Simulation summary

Formula, Space group, Functional, Magnetic moment [μ_B/atom]
barium hexafluorozirconate, Cmme, r²SCAN+rVV10, 0.00
Li4Ca2O(BO3)2, C2/m, r2SCAN, 0.00